First-principles data

Calculations on one HF molecule on free-standing monolayer h-BN with a triangular nine-atom hole (six B and three N) whose 9 rim atoms each carry one H (in its physisorption well on the way in) with HSE06-D3(BJ) on r2SCAN+rVV10 geometries yield a computed Γ-point energy gap E_g in a supercell with 96 sheet atoms of 5.47 eV.

Calculations on one Ne atom on free-standing monolayer 1T-HfS2 with one S vacancy in the upper face (in its physisorption well on the upper side) with HSE06-D3(BJ) on r2SCAN+rVV10 geometries yield a computed Γ-point energy gap E_g in a supercell with 47 sheet atoms of 0.36 eV.

Calculations on one H2 molecule on free-standing monolayer 1H-MoS2 with two S vacancies, one in each face and as close as they can be (dissociated and chemisorbed) with HSE06-D3(BJ) on r2SCAN+rVV10 geometries (remark: one such state, which may not be the lowest) yield a computed Γ-point energy gap E_g in a supercell with 79 sheet atoms of 1.15 eV.

Calculations on free-standing pristine monolayer 1T-HfS2 (in a periodic sheet of 48 atoms) with HSE06-D3(BJ) on r2SCAN+rVV10 geometries yield a computed gap between the filled and empty levels at Γ of 2.14 eV.

Calculations on one He atom on free-standing monolayer 1H-WSe2 with two Se vacancies, one in each face and as close as they can be (at the transition state for passing through) with HSE06-D3(BJ) on r2SCAN+rVV10 geometries (remark: bonds of the sheet break open) yield a computed Γ-point energy gap E_g in a supercell with 79 sheet atoms of 0.91 eV.

Calculations on one molecule of CH4 on a pristine free-standing double layer of hexagonal SiO2 (in its physisorption well) with HSE06-D3(BJ) on r2SCAN+rVV10 geometries yield a computed Γ-point energy gap E_g in a supercell with 84 sheet atoms of 7.34 eV.

With HSE06-D3(BJ) on r2SCAN+rVV10 geometries, we obtain for one xenon atom on defect-free free-standing hexagonal bilayer SiO2 (in its well within the opening) a computed Γ-point energy gap E_g in a supercell with 84 sheet atoms of 7.44 eV.

With HSE06-D3(BJ) on r2SCAN+rVV10 geometries, we obtain for S/h-BN (one atom on a pristine free-standing monolayer) (at the transition state for passing through) (remark: bonds of the sheet break open) a computed Γ-point energy gap E_g in a supercell with 72 sheet atoms of 3.30 eV.

With HSE06-D3(BJ) on r2SCAN+rVV10 geometries, we obtain for atomic bromine (one atom) on a freestanding monolayer h-BN nanosheet with a single B-site vacancy (at the transition state for passing through) a computed Γ-point energy gap E_g in a supercell with 71 sheet atoms of 2.58 eV.

Calculations on one neon atom on defect-free free-standing hexagonal bilayer SiO2 (at the transition state for passing through) with r2SCAN+rVV10 yield a computed Γ-point energy gap E_g in a supercell with 84 sheet atoms of 6.12 eV.